- half-Heusler PtHoSb: r²SCAN+rVV10 volume 23.1 Å³ per atom
- zircon-type ZrSiO4: PBEsol-1/2 excess of the least direct gap over the band gap in PBEsol-1/2 0.27 eV
- Cd5TeS4 (I-4): DFT-HSE06 computed band gap 1.87 eV [experiment: CdS0.8Te0.2 (alloy): optical gap = 2.0 eV (film, direct allowed transition, Tauc plot)]
- ZnCdS2 (I-42d), temperature: 300, grain: 20: Boltzmann equation in PET-MAD, on a structure that the potential relaxed and DFT didn't mean lattice thermal conductivity at 300 K by the Boltzmann equation in a learned potential 9.47 W/(m K), lattice thermal conductivity in its best direction at 300 K by the Boltzmann equation in a learned potential 9.90 W/(m K), lattice thermal conductivity in its worst direction at 300 K by the Boltzmann equation in a learned potential 8.60 W/(m K), ratio of the best direction's lattice thermal conductivity to the worst's at 300 K by the Boltzmann equation in a learned potential 1.15, mean lattice thermal conductivity with one isotope of each element at 300 K by the Boltzmann equation in a learned potential 9.89 W/(m K), mean width of the phonons, as a share of their frequency, at 300 K by the Boltzmann equation in a learned potential 1.10 %
- AlAcO3 (Pm-3m): DFT-HSE06 energy of formation -3.41 eV per atom
- Rh5ThP2 (Immm): DFT-r2SCAN share of the positive part of the expansion at 300 K that modes with a negative Grüneisen parameter cancel, by r2SCAN 0.00 %, mean linear thermal expansion at 300 K in the full quasi-harmonic approximation by r2SCAN 10.6 10⁻⁶/K
- ScCd2SbO6 (R3): Boltzmann equation in r²SCAN share of the lattice thermal conductivity that is tunnelling between modes at 300 K by the Boltzmann equation in r2SCAN 8.53 %, ratio of the best direction's lattice thermal conductivity to the worst's at 300 K by the Boltzmann equation in r2SCAN 1.04, lattice thermal conductivity in r2SCAN at 300 K in the worst direction 4.36 W/(m K), mean width of the phonons, as a share of their frequency, at 300 K by the Boltzmann equation in r2SCAN 3.23 %, mean lattice thermal conductivity at 300 K by the Boltzmann equation in r2SCAN 4.48 W/(m K)
- Ga5Ni2Y(100) surface (Immm), without spin polarization: DFT-PBEsol surface energy 1.33 J/m²
- HfCs2O3 (Cmcm): DFT-r2SCAN shear modulus 21 GPa, Young's modulus 55 GPa
- W2Sc (Fd-3m): DFT-r2SCAN shear modulus 69 GPa, Young's modulus 186 GPa
- Cd2AgBS4 (Pmn2_1): DFT-HSE06 computed band gap 2.65 eV
- Ce2ZnSb4 (P-4m2): DFT-r2SCAN net moment 0.00 μB per atom
- MnIrCl6 (Fm-3m): time-dependent r²SCAN main peak of electron energy loss by TDDFT 21.9 eV
- NiRh2Zn3 (P-3m1): DFT-r2SCAN bulk modulus 187 GPa
- GaInCu2O4 (P-3m1): DFT-r2SCAN lattice thermal conductivity in its best direction at 300 K by the Boltzmann equation in r2SCAN 21.87 W/(m K)
- In8As7P (F-43m): DFT-r2SCAN electron-phonon coupling λ with 0.1 holes per atom in r2SCAN 0.28, logarithmic mean energy of the phonons that couple with 0.1 holes per atom in r2SCAN 11.0 meV, superconducting temperature by anisotropic theory with 0.1 holes per atom in r2SCAN 0.0 K, superconducting temperature with 0.1 holes per atom in r2SCAN 0.0 K